- LiScTe2 (P-3m1, no. 164): HSE06 calculated energy band gap 1.30 eV